{"formula": "Ni₃InSn₃", "sg": "#8", "xc": "HSE", "remark": "doubtful: it includes the strain energy of another functional's geometry", "E_form [eV per atom]": -0.24}
{"formula": "NiSi", "sg": "#59", "case": "under +3.38% shear between [001] and [010]", "xc": "r²SCAN", "mean nearest-neighbour distance [angstrom]": 2.333, "shortest center-to-vertex distance in the Si coordination polyhedron [angstrom]": 2.333, "d_max from Si to its first coordination shell [angstrom]": 2.390}
{"formula": "Ti2Ag", "sg": "I4/mmm", "case": "-0.75% uniaxial strain along [100]", "xc": "MN12-L", "calculated band gap [eV]": 0.00}
{"formula": "CrMn₂Co", "sg": "#225", "xc": "GGA-PBEsol", "remark": "doubtful", "orbital magnetic moment of the most magnetic element [μ_B]": 0.013}
{"formula": "Nb₄Cu₃", "sg": "#191", "xc": "r²SCAN", "N(E) within ~0.2 eV of E_F [states/eV per atom]": 0.849, "G_VRH [GPa]": 72.71, "Young's modulus (Voigt–Reuss–Hill average) [GPa]": 192.4, "stiffness matrix element C11 [GPa]": 272.0, "stiffness matrix element C12 [GPa]": 160.3, "stiffness matrix element C13 [GPa]": 100.4}
{"formula": "Sr2CuH6", "sg": "P-3m1", "xc": "r²SCAN", "E_form [eV per atom]": -0.35}
{"formula": "YSc₃In₂N₆", "sg": "#38", "case": "biaxially strained by -3.6% in the (001) plane, cell otherwise fixed", "xc": "rSCAN", "hole effective mass (harmonic mean over directions) [m₀]": 0.701, "total energy per atom referenced to zero strain [meV/atom]": 52.47, "average in-plane stress (σ_xx + σ_yy)/2 (tensile > 0) [GPa]": -20.57}
{"formula": "GaAl₄N₂As₃", "sg": "#160", "xc": "r²SCAN", "calculated band gap [eV]": 0.00}
{"formula": "ZrPdAuIn", "sg": "#216", "case": "under biaxial strain of +1% in the (111) plane", "xc": "r²SCAN", "volume per atom [Å³/atom]": 18.8}
{"formula": "CO₂", "sg": "#136", "xc": "r2SCAN+rVV10", "calculated band gap [eV]": 7.19}
{"formula": "BiGaTe₃", "sg": "#160", "xc": "MS-PBEl", "E_form [eV per atom]": 0.01}
{"formula": "Cu2Au2In3Sn", "sg": "Pmm2", "xc": "PET-OMat-S (machine-learned potential)", "volume per atom [Å³/atom]": 20.3}
{"formula": "Ag₂CoNiAl₄", "sg": "#99", "xc": "GGA-PBEsol", "remark": "without LO-TO splitting", "ω_max(Γ) [1/cm]": 376}
{"formula": "Sn3Si3C4Ge2", "sg": "Pmm2", "xc": "BEEF-vdW", "volume per atom [Å³/atom]": 16.9}
{"formula": "PtPd₂Ni₆", "sg": "#12", "case": "at the lattice parameters of PtPd₂Cu₆", "xc": "HSE", "net magnetic moment μ [μB per atom]": 0.78}
{"formula": "Ag₂CdZn₃Ga₂S₈", "sg": "#1", "case": "+1.5% axial strain in the [010] direction", "xc": "r²SCAN", "volume per atom [Å³/atom]": 21.3}